Simulation summary

We ran r2SCAN+rVV10 on hexagonal NbAu2(11-20) on cubic Mg3NF3(100) and found that its shortest nearest-neighbour distance across the interface is 2.00 Å and its dipole potential step across the interface is 1.98 eV.
When Sc6Sn2N in Fm-3m is calculated with r²SCAN, the atomic volume is 20.1 Å3/atom.
We ran r²SCAN on Tl2Ge2O7 in P21/c and found that its incompressibility is 108 GPa.
We ran r2SCAN+rVV10 with HSE06 band edges on orthorhombic CaCl2(010) on a 2H delafossite AgAlO2(10-10) substrate and found that its VBM of CaCl2 relative to AgAlO2 is -0.824 eV and its CBM of CaCl2 relative to AgAlO2 is 3.34 eV.
When cubic TiN(100) on tetragonal AlInAs2(001) [zincblende (100)] is calculated with r2SCAN+rVV10, the shortest nearest-neighbour distance across the interface is 2.52 Å and the dipole potential step across the interface is -1.40 eV.
When Fm-3m BaF2(110) on Fm-3m PbS(100), fit 2 is calculated with r2SCAN+rVV10, the work per unit area to separate the interface into two free surfaces is 0.497 J/m², the shortest nearest-neighbour distance across the interface is 2.90 Å and the dipole potential step across the interface is -1.15 eV.
When hexagonal Ru(0001) on orthorhombic YAlO3(001), coincidence cell 2 is calculated with r2SCAN+rVV10, the shortest nearest-neighbour distance across the interface is 2.05 Å and the dipole potential step across the interface is 1.23 eV.
When Al31SiO48 in R3 is calculated with r²SCAN, the theoretical density is 3.96 g/cm3, the energy relative to competing phases is 61 meV/atom, the atomization energy per atom is 6.38 eV/atom and the density of states at the Fermi level is 0.03 per eV per atom.
When B1 LiF(100) on a monoclinic Li3TaO4(001) substrate is calculated with r2SCAN+rVV10 with HSE06 band edges, the VBM of LiF relative to Li3TaO4 is -2.30 eV and the CBM of LiF relative to Li3TaO4 is 3.39 eV.
We ran r2SCAN+rVV10 with HSE06 band edges on tetragonal LaOCl(001) with a full-Heusler Co2FeAl(100) overlayer (remark: this method failed a lab check: a barrier's change between two metals on one substrate) and found that its electron barrier height is 1.61 eV and its hole barrier height is 3.99 eV.
We ran r2SCAN+rVV10 on ML Bi2Se3 on a TiTe2 electrode and found that its energy per unit area to separate the interface into unrelaxed slabs is 0.248 J/m², its vertical separation d_z at the interface is 3.48 Å, its WF of the contact is 5.01 eV and its ΔE_vac on adding the sheet is 0.0398 eV.
We ran r2SCAN+rVV10 with HSE06 band edges on cubic NaCl(110) with a monoclinic Pt6Si5(001) overlayer (remark: this method failed a lab check: a barrier's change between two metals on one substrate) and found that its electron barrier height is 2.99 eV and its hole barrier height is 3.70 eV.